1. 1L-MoSe2 on 1L-WSe2 (R-type, AbA BcB), sites lettered from the bottom, anions in capitals, strained to a common lattice, doped by two symmetric gates, carriers at 300 K, atoms held fixed, steps are vacuum above minus below, each extrapolated to the plane midway between the outermost atoms: rev-vdW-DF2 (remark: the same calculation in r2SCAN+rVV10 missed its lab check) Δφ (3×10¹³ holes/cm²) -120.9 mV, Δφ (1×10¹³ holes/cm²) -102.9 mV, Δφ (0.3×10¹³ holes/cm²) -96.9 mV, electrostatic potential step without doping -94.2 mV, potential step at an electron density of 0.3×10¹³ cm⁻² -102.6 mV, potential step at an electron density of 1×10¹³ cm⁻² -119.8 mV
2. Mo5Ge3C [P63/mcm], r2SCAN structure: PBEsol + Boltzmann transport with a constant mean free path (remark: not checked against measurements) three-axis average of the transverse orbital MR at a field-mean free path product of 100 T nm 2.3 %, three-axis average of the transverse orbital MR at a field-mean free path product of 1000 T nm 60 %, orbital LMR at B × MFP = 100 T nm (mean of three axes) 1.1 %, orbital LMR at B × MFP = 1000 T nm (mean of three axes) 19 %
3. an O vacancy near the interface of amorphous Al2O3 on ZnO(11-20), 0.5 Å into the amorphous Al2O3 from interface 1, total charge +1, reaction: H in the O vacancy → the vacancy + H on a nearby anion: HSE06 + transition-state theory with a kT/h prefactor (remark: one path at one site in one model; not checked against measurements) log10(k_forward [s⁻¹]), ZPE included, at 125 °C -19.7, log10(k_forward [s⁻¹]), ZPE included, at 400 °C -6.2, log10 kr (s⁻¹, ZPE-corrected, T = 125 °C) 5.8, log10 kr (s⁻¹, ZPE-corrected, T = 400 °C) 8.9
4. vacant O site near the boundary between non-crystalline Al2O3 and non-crystalline InGaZnO4, 2.5 Å into the amorphous InGaZnO4 from interface 2, total charge +1, reaction: H in the O vacancy → the vacancy + H on a nearby anion: HISS (remark: one path at one site in one model; a doubtful saddle; an end point may not be fully relaxed; may include a change elsewhere in the stack; no saddle lies above both ends; more than one step, with one saddle converged; the path dips below its start; not checked against measurements) forward activation energy 1.22 eV